{"compound": "F-covered monoclinic HfO₂(-111), 18.3 F atoms/nm²", "system": "ligand transfer F* + SiFCl3 → Cl* + SiF2Cl2, which hands Cl to a top Hf atom (originally bonded to 5 F and 3 O), in-plane supercell area: 1.31 nm2", "method": "r²SCAN+rVV10", "remark": "the starting site has a lower form; the surface is metastable, as it has a lower form", "q_TS(Hf) of the reacting atom (Bader) [e]": 2.81, "q_TS(F) of the reacting atom (Bader) [e]": -0.83, "q_TS(Si) of the reacting atom (Bader) [e]": 3.15, "q_TS(Cl) of the reacting atom (Bader) [e]": -0.67}